First-principles data

r2SCAN run on V7Zn (R-3m) finished: rigidity modulus = 54 GPa, modulus of elasticity = 144 GPa
r2SCAN run on LiVAs (P4/nmm) finished: rigidity modulus = 40 GPa, modulus of elasticity = 98 GPa